Ga2 Sn2 Y3 (Immm)
functional: r2SCAN
mean Bader effective charge QB of Y: 1.55 e
mean Bader effective charge QB of Ga: -0.89 e
mean Bader effective charge QB of Sn: -1.43 e

VFe5Pt6 (Cmmm)
functional: r2SCAN
mean Bader effective charge QB of V: 1.28 e
mean Bader effective charge QB of Fe: 0.73 e
mean Bader effective charge QB of Pt: -0.82 e

Rh1 Si3 Sr1 (I4mm)
functional: r2SCAN
mean Bader effective charge QB of Sr: 1.35 e
mean Bader effective charge QB of Rh: -1.37 e
mean Bader effective charge QB of Si: 0.01 e

Sr2RhAu (P21/m)
functional: r2SCAN
mean Bader effective charge QB of Sr: 1.30 e
mean Bader effective charge QB of Rh: -1.36 e
mean Bader effective charge QB of Au: -1.24 e

Cs1 K2 O6 (P6/mmm)
functional: r2SCAN
mean Bader effective charge QB of Cs: 0.90 e
mean Bader effective charge QB of K: 0.88 e
mean Bader effective charge QB of O: -0.44 e

BaDy2Te4 (Pnma)
functional: r2SCAN+rVV10
mean Bader effective charge QB of Ba: 1.42 e
mean Bader effective charge QB of Dy: 1.79 e
mean Bader effective charge QB of Te: -1.25 e

Sr3IrN3 (P63/m)
functional: r2SCAN
mean Bader effective charge QB of Sr: 1.40 e
mean Bader effective charge QB of Ir: 0.37 e
mean Bader effective charge QB of N: -1.51 e

C7H5Cl2NO (Cc)
functional: r2SCAN+rVV10
mean Bader effective charge QB of C: 0.31 e
mean Bader effective charge QB of H: 0.18 e
mean Bader effective charge QB of O: -1.24 e
mean Bader effective charge QB of N: -1.37 e
mean Bader effective charge QB of Cl: -0.24 e

Bi1 P2 Sc6 Te3 (C2/m)
functional: r2SCAN
mean Bader effective charge QB of Sc: 1.60 e
mean Bader effective charge QB of Bi: -1.52 e
mean Bader effective charge QB of P: -2.04 e
mean Bader effective charge QB of Te: -1.33 e

Al8 Cr4 Sc1 (I4/mmm)
functional: r2SCAN
mean Bader effective charge QB of Sc: 1.54 e
mean Bader effective charge QB of Cr: -0.64 e
mean Bader effective charge QB of Al: 0.13 e

Sc(NO3)3·5H2O (P-1)
functional: r2SCAN+rVV10
mean Bader effective charge QB of Sc: 2.19 e
mean Bader effective charge QB of N: 0.90 e
mean Bader effective charge QB of H: 0.65 e
mean Bader effective charge QB of O: -0.81 e

Dy1 Sb1 Zr1 (I4/mmm)
functional: r2SCAN+rVV10
mean Bader effective charge QB of Dy: 1.36 e
mean Bader effective charge QB of Zr: 0.57 e
mean Bader effective charge QB of Sb: -1.93 e

Te (R-3m)
functional: r2SCAN+rVV10
mean Bader effective charge QB of Te: 0.00 e

S2 Sn1 Sr1 (P21/c)
functional: r2SCAN+rVV10
mean Bader effective charge QB of Sr: 1.54 e
mean Bader effective charge QB of Sn: 0.95 e
mean Bader effective charge QB of S: -1.25 e

Al4 Au1 Ru1 Y2 (Amm2)
functional: r2SCAN
mean Bader effective charge QB of Y: 1.65 e
mean Bader effective charge QB of Ru: -3.77 e
mean Bader effective charge QB of Au: -3.37 e
mean Bader effective charge QB of Al: 0.96 e

Nb3 Rh1 S6 (P-1)
functional: r2SCAN
mean Bader effective charge QB of Rh: 0.51 e
mean Bader effective charge QB of Nb: 1.66 e
mean Bader effective charge QB of S: -0.91 e